Task: estimate the PBE result for Pd2Au3 (space group P4/mmm) (remark: doubtful: it includes the strain energy of another functional's geometry).
Answer: ΔEf 0.0 eV atom⁻¹

Q: What does PBE give for L10 PdZn (space group P4/mmm, tetragonal)?
A: The DOS within ~0.2 eV of EF is 0.210 states/eV per atom and the average vF is 11.54 10⁵ m/s.

Task: estimate the r²SCAN result for monoclinic MgHgZnTe3 (space group Cm, monoclinic).
Answer: volume per atom 32 Å³ per atom

Task: estimate the PBEsol result for monoclinic ordered Mg0.25Zn0.75O (space group Cm, monoclinic) (biaxially strained by -1.2% in the (100) plane).
Answer: volume per atom 12 Å³ per atom

Q: What does PBE give for a two-dimensional (2D) nanosheet of Sn3Se4S2 (uniaxial strain εyy = -1%, y in-plane and ⊥ shortest lattice vector)?
A: The E_vac − E_CBM is 5.2 eV.

Task: estimate the GW (G0W0@PBE) result for orthorhombic ordered Si0.5Ge0.5 (space group Pmna, orthorhombic) (biaxially strained by -2% in the (001) plane).
Answer: calculated energy gap 0.7 eV
In experiments on Si0.5Ge0.5 (alloy, amorphous), the optical gap is 1.43 eV (film, hydrogenated a-Si,Ge:H, about 50 at.% Ge, magnetron sputtered, Tauc plot).

Task: estimate the PBEsol result for monoclinic NiZnGa4 (space group C2/m, monoclinic) (biaxially strained by -0.75% in the (001) plane) (remark: doubtful).
Answer: strain energy per atom 0.865 meV per atom

Q: What does PET-MAD-S 1.6 (machine-learned potential) give for Pb3MgSe4 (space group R-3m)?
A: The incompressibility is 51 GPa.